Computed values

When O3Sn2 (R-3) is calculated with r2SCAN+rVV10 with HSE06 band edges, the p-type pinning level above the valence band edge is 0.37 eV.
We ran r2SCAN with HSE06 band edges on Ca5Ge3O11 (P-1) (remark: only lower bounds) and found that its p-type pinning level above the valence band edge is 1.26 eV and its n-type doping limit below the CBM is 0.83 eV.
When α-AgI3O8 is calculated with r2SCAN with HSE06 band edges (remark: only lower bounds), the p-type pinning level above the valence band edge is 0.65 eV.
We ran r2SCAN with HSE06 band edges on MgHgZn2S4 (I-42m) and found that its p-type pinning level above the valence band edge is 0.15 eV and its n-type doping limit below the CBM is 0.29 eV.
When AgAl3As2Se2 (P-4m2) is calculated with r2SCAN with HSE06 band edges, the p-type pinning level above the valence band edge is 0.35 eV and the n-type doping limit below the CBM is 0.97 eV.
We ran r2SCAN with HSE06 band edges on Ti2Ni2AlBi (I-42d) and found that its p-type pinning level above the valence band edge is 0.50 eV and its n-type doping limit below the CBM is -0.38 eV.
We ran r2SCAN+rVV10 with HSE06 band edges on La2S3 (Pnma) and found that its p-type pinning level above the valence band edge is 0.16 eV and its n-type doping limit below the CBM is -1.38 eV.
When AsCuGa2S2 (I-4m2) is calculated with r2SCAN with HSE06 band edges, the p-type pinning level above the valence band edge is 0.03 eV and the n-type doping limit below the CBM is -0.16 eV.